Calculated properties

## gas-phase EI fragmentation pathway BrF5 + e⁻ → BrF4 + F⁺ + 2e⁻
r2SCAN-D4//ωB97X-D3(BJ) results
remark: not checked against measurements
0 K thermochemical limit for the reaction: 19.89 eV

## wurtzite AlN (P63mc), Au replacing Al, defect conc. 1E20/cm3, q = +1, 3 unpaired e⁻, excl. free-carrier scattering
PBEsol (partly with r2SCAN force constants) + T-matrix and Boltzmann transport results
remark: the same calculation in r2SCAN missed its lab check on dopants that give free carriers; leaves out scattering by the defect's spin or reorientation; from a small supercell, whose images affect the defect strongly
average phonon-defect scattering rate at 2 THz due to the mass difference only: 11 ns⁻¹
average phonon-defect scattering rate at 3 THz due to the mass difference only: 280 ns⁻¹
average phonon-defect scattering rate at 4 THz due to the mass difference only: 370 ns⁻¹
average phonon-defect scattering rate at 6 THz due to the mass difference only: 69 ns⁻¹
average phonon-defect scattering rate at 8 THz due to the mass difference only: 65 ns⁻¹
average phonon-defect scattering rate at 12 THz due to the mass difference only: 73 ns⁻¹

## WSi2 (I4/mmm), (112) surface, outer planes as cut: Si/Si/W/Si at depths of 0.0/0.7/1.3/2.0 Å, axes: 3.2 × 3.2 × 7.9 Å
r2SCAN+rVV10//rev-vdW-DF2 results
remark: not checked against measurements
work function φ: 4.65 eV
measured: WSi2 (I4/mmm): work function = 4.62 eV

## an isolated pair of neutral Y and Tl atoms, lowest electronic state found, the interaction energy over the bare nuclei's repulsion
scalar-relativistic r2SCAN results
remark: not checked against measurements
interatomic screening function at 0.8 Å separation: 0.0126
interatomic screening function at 0.9 Å separation: 0.00869
interatomic screening function at 1 Å separation: 0.00609

## gas-phase abstraction Ru(EtCp)2 + OH → Ru(cyclo[C(CH2CH2)CHCHCHCH])(EtCp) + H2O
ωB97X-D3(BJ) results
reaction entropy change ΔS at 298 K and a pressure of 1 bar: 16.2 J/(mol K)
ΔZPVE from reactants to products: -6.1 kJ/mol

## reaction cyclo[CH2CHCHCHCHCH]* → C6H6* + H* on Si-terminated C49-TiSi2(021) (axes a < c < b)
RPBE//rev-vdW-DF2 results
remark: not checked against measurements; the surface itself rearranges
surface reaction energy ΔE, each adsorbate in its own cell: -0.94 eV

## elementary step H2* + I* → HI* + H* on TaSi2(10-12) with Si termination
optB88-vdW//rev-vdW-DF2 results
remark: the same calculation in rev-vdW-DF2 missed its lab check; the surface itself rearranges
activation barrier from reactants adsorbed at infinite separation: 1.38 eV

## HfZrO4 (P-1), Ti replacing Hf, atomically ordered alloy
r2SCAN results
remark: this charge state isn't settled
QTAIM charge of the Ti atom with the defect in the +2 charge state: 2.34 e

## 4H-SiC, Ni replacing Si, 4H polytype, charge -1, spin 3/2, on the hexagonal site of Si, about C3v symmetry, nucleus: Si with 4 C at 1.85 to 1.90 Å, 3.08 Å from the atom with the most spin, mean of 3 alike
r2SCAN on HSE06 geometries results
Voronoi atomic spin population ρ: 0.015 electrons

## aqueous half-reaction [Fe(OH)3(H2O)3] + H⁺ + e⁻ ⇌ [Fe(OH)2(H2O)4]
ωB97M-V/SMD//B3LYP-D4 with 12 explicit outer waters results
remark: the method's mean absolute error on like measurements is 0.19 V
standard redox potential (vs. SHE): 0.74 V

## pristine IrO2(110) surface, etch step CH3Cl(g) → CH3 (on 1 Ir) + Cl (on 1 Ir) (CH3Cl breaking its C-Cl bond), periodic surface cell, 1.20 nm² in area
rev-vdW-DF2//r2SCAN+rVV10 results
remark: not checked against measurements; its electronic state is in doubt
intrinsic barrier from the adsorbed state: 0.90 eV
transition-state energy relative to the separated reactants: -0.51 eV
reverse reaction barrier: 1.82 eV

## adlayer of CH3 on the Al-terminated (100) surface of RuAl, slab area 1.07 × 10⁻¹⁴ cm² per cell
RPBE//rev-vdW-DF2 results
remark: not checked against measurements; at best metastable in rev-vdW-DF2; a forced packing, past saturation
average adsorption energy per adsorbate at a coverage of 13.0 nm⁻² (negative if bound): -0.44 eV

## WC (P-6m2), vacancy-mediated migration of Cu, C sublattice, paired with V_C, rich limits at the elemental references or the onset of spontaneous vacancy formation, other compounds not considered
PBEsol on r2SCAN geometries results
remark: the same calculation in r2SCAN missed its lab check; diffusion in real samples may be far faster
Q with thermal equilibrium vacancies (W-rich limit): 4.34 eV
Q with thermal equilibrium vacancies (C-rich limit): 4.83 eV

## the gas-phase reaction HfI(NMe2)3 → HfI(NMe2)2 + NMe2
CCSD(T)//PBE0-D3(BJ) results
remark: not checked against measurements
ΔH_diss(298 K) of the bond: 417.3 kJ/mol

## rutile-based superlattice of TiO2 and SiO2 layered parallel to the (101) plane, period of 1 + 3 cation planes, relaxed to zero stress, P21, referred to the parent rutile axes
LDA results
remark: the same calculation in PBEsol on the r2SCAN+rVV10 structure missed its lab check
ε∞ along a: 4.56
ε∞ along b: 4.55
ε∞ along c: 4.74

## gas-phase reaction Pt(acac)2 → Pt(acac)(CH3) + CH3C(O)CHCO, acac: acetylacetonate
r2SCAN-D4//PBE0-D3(BJ) results
remark: not checked against measurements
reaction enthalpy at 298 K: 310.1 kJ/mol